{"formula": "initially bare Ir(100), after adsorbing 3.4 F per nm²", "case": "1.18 nm² cell", "xc": "rev-vdW-DF2//r²SCAN+rVV10", "remark": "r2SCAN+rVV10 missed its lab check on level shifts", "E_vac − EF [eV]": 6.09, "Φ(modified) − Φ(unmodified) [eV]": 0.29}
{"formula": "bare Au(100) following sulfur adsorption, 11.9 × 10¹⁴ cm⁻² S added", "case": "lateral cell area of 1.34 nm²", "xc": "r²SCAN+rVV10", "remark": "a rebuilt layer, which a real surface needn't reach; this method missed its lab check on level shifts", "E_vac − EF [eV]": 6.01, "Φ(modified) − Φ(unmodified) [eV]": 0.89}
{"formula": "one Re atom on free-standing monolayer 1T-TiS2 with two S vacancies, one in each face and as close as they can be", "case": "where it lands, in a periodic sheet of 46 atoms", "xc": "r²SCAN+rVV10", "Φ (atom side) [eV]": 5.45}
{"formula": "ScAl", "sg": "Pm-3m, no. 221", "case": "free-standing (111) nanofilm (thickness 1.85 nm), 19 atomic planes thick, aluminum outermost on each side", "xc": "PBEsol on rescaled r²SCAN geometries", "remark": "this method missed its lab check on elements' work functions", "electron work function [eV]": 4.54}
{"formula": "Al3Zr", "sg": "I4/mmm, no. 139", "case": "unsupported nanowire of diameter 0.62 nm with its axis along [100], made, Strukturbericht D0₂₃, 7 atoms per translational repeat, stoichiometry Al5Zr2", "xc": "r2SCAN meta-GGA", "remark": "this method missed its lab check on elements' work functions; magnetic here, unlike the bulk, perhaps spuriously", "electron work function [eV]": 3.98}
{"formula": "an adlayer of NH on Rh(100)", "case": "1.16 nm² cell", "xc": "rev-vdW-DF2", "remark": "the surface itself rearranges", "work function Φ at 12.0 nm⁻² [eV]": 2.63, "average net Bader charge on each adsorbate at 12.0 nm^-2 [e]": -0.54, "work function Φ at 13.8 nm⁻² [eV]": 2.33, "average net Bader charge on each adsorbate at 13.8 nm^-2 [e]": -0.54}
{"formula": "TaN", "sg": "Fm-3m, no. 225", "case": "unsupported nanowire of diameter 0.43 nm with its axis along [100], made, 6 atoms per unit cell, composition Ta3N3", "xc": "r2SCAN meta-GGA", "remark": "this method missed its lab check on elements' work functions", "electron work function [eV]": 3.74}
{"formula": "Cu2Al3", "sg": "P-3m1, no. 164", "case": "unsupported nanowire of diameter 0.74 nm with its axis along [10-10], made, 21 atoms per unit cell, composition Al13Cu8", "xc": "PBEsol on rescaled r²SCAN geometries", "remark": "this method missed its lab check on elements' work functions; partly reconstructed from the ideal cut", "electron work function [eV]": 4.28}
{"formula": "Ni2Al3", "sg": "P-3m1, no. 164", "case": "unsupported nanowire of diameter 1.06 nm with its axis along [0001], made, 32 atoms per unit cell, composition Al19Ni13", "xc": "r2SCAN meta-GGA", "remark": "this method missed its lab check on elements' work functions", "electron work function [eV]": 4.60}
{"formula": "Ta", "sg": "Im-3m", "case": "free-standing 1.54 nm diameter [110] nanowire, 48 atoms per repeat", "xc": "RPBE on rescaled r²SCAN geometries", "remark": "this method missed its lab check on elements' work functions", "electron work function [eV]": 3.73}
{"formula": "Pt2Al3", "sg": "P-3m1, no. 164", "case": "unsupported nanowire of diameter 0.81 nm with its axis along [0001], made, 17 atoms per unit cell, composition Al10Pt7", "xc": "PBEsol on rescaled r²SCAN geometries", "remark": "this method missed its lab check on elements' work functions", "electron work function [eV]": 4.53}
{"formula": "Ni", "sg": "Fm-3m", "case": "free-standing 0.2 nm thick (111) film, 1 atomic layer", "xc": "RPBE on rescaled PBEsol geometries", "remark": "this method missed its lab check on elements' work functions", "electron work function [eV]": 5.14}
{"formula": "Al3Hf", "sg": "I4/mmm, no. 139", "case": "unsupported nanowire of diameter 0.79 nm with its axis along [110], made, Al3Ti-type (D022), 16 atoms per axial period, composition Al12Hf4", "xc": "r2SCAN meta-GGA", "remark": "this method missed its lab check on elements' work functions; magnetic here, unlike the bulk, perhaps spuriously", "electron work function [eV]": 3.90}
{"formula": "adlayer of cod on Al/Cu-terminated η2-CuAl(001) (axes b < c < a)", "case": "1.48 nm² cell, cod: 1,5-cyclooctadiene", "xc": "rev-vdW-DF2", "remark": "at best metastable in rev-vdW-DF2; a forced packing, past saturation", "work function Φ at 4.7 nm⁻² [eV]": 4.04, "average net Bader charge on each adsorbate at 4.7 nm^-2 [e]": -0.90}
{"formula": "Ru2Al3", "sg": "I4/mmm, no. 139", "case": "unsupported nanowire of diameter 0.75 nm with its axis along [100], made, 10 atoms per unit cell, composition Al6Ru4", "xc": "RPBE on rescaled r²SCAN geometries", "remark": "this method missed its lab check on elements' work functions", "electron work function [eV]": 4.10}
{"formula": "CuAl2", "sg": "I4/mcm, no. 140", "case": "free-standing (101) nanofilm (thickness 0.75 nm), atomic layers: 12, termination: Al on Cu (both surfaces), as-cut outer layer spacing: 0.34 Å, adsorbate: Cl (ordered, top surface), coverage: 4.3 atoms/nm²", "xc": "PBEsol on rescaled r²SCAN geometries", "remark": "this method missed its lab check on elements' work functions", "average work function of the top and bottom surfaces [eV]": 4.61}
{"formula": "Os", "sg": "P63/mmc, no. 194", "case": "free-standing (0001) nanofilm (thickness 1.08 nm), 5 layers of atoms, upper face decorated with ordered chlorine adatoms at an areal density of 7.7 nm⁻²", "xc": "r2SCAN meta-GGA", "remark": "this method missed its lab check on elements' work functions", "average work function of the top and bottom surfaces [eV]": 5.23}
{"formula": "Ta2Si", "sg": "I4/mcm, no. 140", "case": "free-standing (100) nanofilm (thickness 0.41 nm), 4 atomic planes thick, silicon outermost on each side", "xc": "RPBE on rescaled r²SCAN geometries", "remark": "this method missed its lab check on elements' work functions", "electron work function [eV]": 4.57}
{"formula": "bare Mo(211) following nitrogen adsorption, 12.4 × 10¹⁴ cm⁻² N added", "case": "lateral cell area of 0.97 nm²", "xc": "RPBE//r²SCAN+rVV10", "remark": "a rebuilt layer, which a real surface needn't reach; r2SCAN+rVV10 missed its lab check on level shifts; r2SCAN+rVV10's magnetism here may be an artefact", "E_vac − EF [eV]": 4.70, "Φ(modified) − Φ(unmodified) [eV]": 0.77}
{"formula": "Ru2Si", "sg": "Pnma", "case": "free-standing 0.2 nm thick (010) film, 1 atomic layer", "xc": "r2SCAN meta-GGA", "remark": "this method missed its lab check on elements' work functions; magnetic here, unlike the bulk, perhaps spuriously", "electron work function [eV]": 4.70}
{"formula": "Al2Sc", "sg": "Fd-3m, no. 227", "case": "free-standing (110) nanofilm (thickness 1.69 nm), 13 atomic planes thick, aluminum outermost on each side", "xc": "PBEsol on rescaled r²SCAN geometries", "remark": "this method missed its lab check on elements' work functions", "electron work function [eV]": 4.36}
{"formula": "NiAl(100)-Al surface carrying an atomic Cl adlayer", "case": "simulation cell of 1.0 nm² in the surface plane", "xc": "rev-vdW-DF2", "work function Φ at 7.0 nm⁻² [eV]": 5.14, "average net Bader charge on each adsorbate at 7.0 nm^-2 [e]": -0.83, "work function Φ at 8.0 nm⁻² [eV]": 5.56, "average net Bader charge on each adsorbate at 8.0 nm^-2 [e]": -0.80, "work function Φ at 9.0 nm⁻² [eV]": 5.76, "average net Bader charge on each adsorbate at 9.0 nm^-2 [e]": -0.79}
{"formula": "OsSi", "sg": "Pm-3m, no. 221", "case": "free-standing (110) nanofilm (thickness 3.95 nm), number of atomic layers N = 19", "xc": "r2SCAN meta-GGA", "remark": "this method missed its lab check on elements' work functions", "electron work function [eV]": 5.11}
{"formula": "initially clean NiSi(010) (Pnma setting, b the shortest axis) after adsorption of 7.1 S/nm²", "case": "lateral cell area of 1.13 nm²", "xc": "RPBE//r²SCAN+rVV10", "remark": "a rebuilt layer, which a real surface needn't reach; the starting surface has a lower form", "E_vac − EF [eV]": 4.85, "Φ(modified) − Φ(unmodified) [eV]": 0.30}